Simulation summary

Cd on Ga's site next to Mn on Ga's site in wurtzite GaN in P63mc (charge +1, spin 1, about Cs symmetry, nucleus: Ga with 4 N at 1.92 to 2.01 Å, 3.22 Å from the atom with the most spin, mean of 2 alike) was studied in DD-PBE0 on HSE06 geometries (remark: the isotropic part lacks core polarization), where its isotropic hyperfine parameter a(⁶⁹Ga) equals 25.3 MHz and its dipolar hyperfine coupling T(⁶⁹Ga) (A∥ = A_iso + 2T) equals 2.19 MHz.